HSE06 hybrid DFT predicts that substitutional arsenic on the oxygen site in m-HfO₂ (As relaxed away from the three-coordinate oxygen site, resembling a vacancy–interstitial complex, +1 charge state) has a distance from As to Hf (the 2nd nearest Hf among the neighbors of As and of its starting site) of 2.55 Å, a stretching force constant between As and Hf (the 2nd nearest Hf among the neighbors of As and of its starting site) of 9.6 eV/Å², a distance from As to Hf (the 3rd nearest Hf among the neighbors of As and of its starting site) of 2.58 Å, a stretching force constant between As and Hf (the 3rd nearest Hf among the neighbors of As and of its starting site) of 7.8 eV/Å², a distance from As to O (the 3rd nearest O among the neighbors of As and of its starting site) of 3.07 Å and a stretching force constant between As and O (the 3rd nearest O among the neighbors of As and of its starting site) of 1.7 eV/Å².
rev-vdW-DF2 predicts that the band of the bend of OH bonded to Si (mixed with the symmetric Si-O stretch of OH bonded to Si; the 3rd highest in wavenumber of 3 such; one mode per cell) at the reacting site after the step Si-O-H* + HfCl4 → Si-O-HfCl3* + HCl (earlier: SiCl4 binds at O-H and loses Cl as HCl, then H2O replaces the grafted group's Cl with OH, releasing HCl (three times)) on low-cristobalite SiO₂(101) (single-silanol coverage: 4.9 nm⁻²) (A_cell = 1.6 nm²) (remark: not checked against measurements; the product may have lower forms) has an infrared intensity (per cell, field normal to the surface) of 8.6 km/mol.